B3LYP-D4/C-PCM run on first transition state for In-O bond cleavage by F⁻ in the In₂O₃ cluster model In(OH)₂(H₂O)-OIn(OH)₂(H₂O) in water, 3 further explicit waters, etchant at 1 mol/L, a path on which the metal first binds the new group; at this point: In-F forms finished: d(In–O) for the bond to the leaving group = 2.114 Å, imag. freq. (abs. value) = 100 cm^-1, forming In–F bond distance = 2.940 Å, angle between the incoming and leaving groups at the reaction center = 81 °